Computed values

Crystal; Case; Method; Remark; Result
α-quartz silica; nearest-neighbor Mg_Si–Sn_Si pair, -1 charge state, S = 1/2, symmetry close to C1; DD-PBE0 on HSE06 geometries; HSE06, which gave the structure, may spread the hole too far; "net spin magnetization summed over all Mg sites -0.01 electrons; net spin magnetization summed over all O sites 1.02 electrons; net spin magnetization summed over all Si sites 0.00 electrons; net spin magnetization summed over all Sn sites -0.01 electrons"
baddeleyite (zirconia); nearest-neighbor Mg_Zr–Nb_Zr pair, -2 charge state, S = 1/2, symmetry close to C1; DD-PBE0 on HSE06 geometries; -; "net spin magnetization summed over all Mg sites 0.00 electrons; net spin magnetization summed over all Nb sites 0.75 electrons; net spin magnetization summed over all O sites 0.19 electrons; net spin magnetization summed over all Zr sites 0.06 electrons"
rocksalt magnesium oxide; nearest-neighbor Ti_Mg–V_O pair, charge 0, spin 1, about C4v symmetry; HSE06; -; "net spin magnetization summed over all Mg sites 0.14 electrons; net spin magnetization summed over all O sites 0.21 electrons; net spin magnetization summed over all Ti sites 1.66 electrons"